Crystal & Space group & Method & Result \\
\hline
Ge1 Se3 Ti1 & #62 & r²SCAN+rVV10 & hole mass (along b) 0.50 m_e; hole mass (along a) 0.71 m_e; hole mass (along c) 3.2 m_e \\
Ag1 Br4 Na1 Sn1 & #74 & r²SCAN+rVV10 & hole mass (along c) 1.3 m_e; hole mass (along a) 2.9 m_e; hole mass (along b) 3.0 m_e \\
Ca2 Nb1 O6 Y1 & #7 & r2SCAN & hole mass (normal to the ab plane) 4.5 m_e; hole mass (along b) 9.7 m_e; hole mass (along a) 11 m_e \\
Ba2Fe2Ti4O13 & C2/m & r²SCAN+U & hole mass (at 3° from the normal to the ab plane) 2.0 m_e; hole mass (at 3° from a) 16 m_e; hole mass (along b) 36 m_e \\
Na2MgGeO4 & Pc & r2SCAN & hole mass (at 6° from [10−1]) 4.8 m_e; hole mass (at 26° from the normal to the bc plane) 9.7 m_e; hole mass (along b) 15 m_e \\
In1 La1 Mn1 S3 & #62 & r2SCAN & hole mass (along b) 1.5 m_e; hole mass (along a) 1.8 m_e; hole mass (along c) 6.2 m_e \\
LiPbF3 & R3c & r2SCAN & hole mass (in the ab plane) 2.1 m_e; hole mass (along c) 1.8 m_e \\
O6 Pd1 Rh1 Sr2 & #12 & r2SCAN & hole mass (along [10−1]) 1.9 m_e; hole mass (at 20° from the normal to the ab plane) 2.7 m_e; hole mass (along b) 2.8 m_e \\
CaNi2O4 & Pbcm & r²SCAN+U & hole mass (along a) 0.83 m_e; hole mass (along b) 1.7 m_e; hole mass (along c) 4.8 m_e \\
chromium pentafluoride & #15 & r²SCAN+U+rVV10 & hole mass (along b) 10 m_e; hole mass (at 6° from a) 19 m_e; hole mass (at 6° from the normal to the ab plane) 34 m_e \\
Ba2 Ho1 In1 S5 & #36 & r²SCAN+rVV10 & hole mass (along b) 0.68 m_e; hole mass (along c) 3.0 m_e; hole mass (along a) 3.3 m_e \\
H1 Sr1 Te1 & #160 & r²SCAN+rVV10 & hole mass (in the ab plane) 0.70 m_e; hole mass (along c) 0.85 m_e \\
Fr2 Pd3 Te4 & #69 & r²SCAN+rVV10 & hole mass (along b) 0.55 m_e; hole mass (along a) 0.63 m_e; hole mass (along c) 5.7 m_e \\
Mg1 O4 V2 & #15 & r²SCAN+U & hole mass (at 6° from the normal to the bc plane) 4.0 m_e; hole mass (at 6° from c) 5.8 m_e; hole mass (along b) 6.4 m_e \\
H2 I4 Nd1 Pr1 & #187 & r²SCAN+rVV10 & hole mass (in the ab plane) 1.3 m_e; hole mass (along c) 0.99 m_e \\
Ba1 P1 Te3 & #14 & r²SCAN+rVV10 & hole mass (along c) 0.94 m_e; hole mass (along b) 1.5 m_e; hole mass (normal to the bc plane) 2.1 m_e \\
C8H18Cl3O5Pr & P-1 & r²SCAN+rVV10 & hole mass (at 4° from a) 2.7 m_e; hole mass (at 4° from the normal to the ac plane) 21 m_e \\
Cd1 Cl5 Na1 Rb2 & #36 & r²SCAN+rVV10 & hole mass (along a) 2.7 m_e \\
Cl1 Cs2 I5 Sn1 & #107 & r²SCAN+rVV10 & hole mass (in the ab plane) 0.69 m_e; hole mass (along c) 21 m_e \\
Ca1 Cl4 F4 Pb3 & #99 & r2SCAN & hole mass (in the ab plane) 0.85 m_e \\
Br5 K1 Zn2 & #11 & r²SCAN+rVV10 & hole mass (along b) 2.3 m_e; hole mass (at 9° from the normal to the ab plane) 2.6 m_e; hole mass (at 9° from a) 10 m_e \\
Br6 Fe1 Rb2 Sn1 & #71 & r²SCAN+U+rVV10 & hole mass (along b) 0.93 m_e; hole mass (along a) 0.94 m_e; hole mass (along c) 0.99 m_e \\
Al1 N7 O2 Ra1 Si5 & #1 & r2SCAN & hole mass (at 12° from [01−1]) 1.3 m_e; hole mass (at 4° from [1−1−1]) 1.6 m_e; hole mass (at 12° from a) 4.3 m_e \\
O4 Rb4 Rh1 & #87 & r2SCAN & hole mass (in the ab plane) 32 m_e \\
Ag1 Na2 Nb1 S4 & #121 & r2SCAN & hole mass (in the ab plane) 0.71 m_e; hole mass (along c) 2.8 m_e \\
Li1 N4 Na3 O12 & #155 & r2SCAN & hole mass (in the ab plane) 8.5 m_e \\
C2H18CoN2O12S2 & #2 & r²SCAN+U+rVV10 & hole mass (along c) 7.9 m_e \\
Al2 Hg1 Se1 Te3 & #1 & r²SCAN+rVV10 & hole mass (at 19° from the normal to the ac plane) 0.44 m_e; hole mass (at 15° from a) 0.87 m_e; hole mass (at 11° from [1−11]) 2.5 m_e \\
BaSr2V2O8 & R-3m & r2SCAN & hole mass (in the ab plane) 5.5 m_e; hole mass (along c) 2.5 m_e \\
C6H14Cl4N4 & #58 & r²SCAN+rVV10 & hole mass (along a) 5.4 m_e; hole mass (along b) 11 m_e; hole mass (along c) 17 m_e \\
Ba1 Co1 O2 & #152 & r²SCAN+U & hole mass (in the ab plane) 6.5 m_e; hole mass (along c) 5.8 m_e \\
F6 In1 Ni1 Tl1 & #149 & r²SCAN+U & hole mass (in the ab plane) 2.1 m_e; hole mass (along c) 1.3 m_e \\